Computed values

When orthorhombic ordered In₀.₅Al₀.₅Te (Pnma, no. 62) is calculated with DFT (PBEsol), the average volume per atom is 30.3 Å³/atom.
When tetragonal Ta₂CrIr (P4/mmm, no. 123) (under biaxial strain of -1.2% in the (001) plane) is calculated with AM05, the N(E) within ~0.2 eV of EF is 0.680 states/eV per atom and the ⟨vF⟩ is 3.732 10⁵ m/s.
We ran HSE06+BSE on Li2AcAlTeSe2S (P1) and found that its refractive index at λ = 589 nm from the Bethe–Salpeter equation is 2.776.
When tetragonal MgTi₂Pd₃ (P4/mmm, no. 123) (lattice fixed to that of MgSc₂Pd₃) is calculated with DFT (LDA), the magnetic moment is 0.00 μB/atom.
We ran optB86b-vdW on rhombohedral ordered Ga₂S₀.₅Se₁.₅Te (R3m, no. 160) (remark: doubtful: it includes the strain energy of another functional's geometry) and found that its enthalpy of formation is -0.36 eV/atom.
We ran DFT (PBEsol) on orthorhombic Cu₃TaS₂Te₂ (Cmm2, no. 35) (at 6 GPa) and found that its average volume per atom is 20.1 Å³/atom.
When orthorhombic SbNS₂Cl₆ (Immm, no. 71) (at 1 GPa) is calculated with PET-OMat-S+D3(BJ) (machine-learned potential) (remark: without LO-TO splitting), the highest optical phonon frequency at Γ is 1501 cm⁻¹.
When trigonal ordered Mg₀.₂₅Cd₀.₇₅Te (P3m1, no. 156) (uniaxial strain ε = +2% along [11̄00]) is calculated with GLLB-SC, the theoretical Eg^dir is 1.718 eV.